Simulation summary

Task: estimate the DFT (r2SCAN) result for a Ga atom (bonded to 4 O; to 5 O without the defect; 2.10 Å from the defect) at an O vacancy (charge +2; the missing O was bonded to 1 In and 2 Ga; nearest metals Ga at 2.1 Å, In at 2.2 Å, Ga at 2.4 Å, Zn at 3.0 Å and Ga at 3.0 Å) in a-InGaZnO4 (cooling rate 270 K/ps) (remark: such values missed their lab check; a learned potential made the glass; includes a lasting rearrangement of the glass).
Answer: quadrupole coupling C_Q of ⁷¹Ga -17.1 MHz and field-gradient asymmetry η 0.47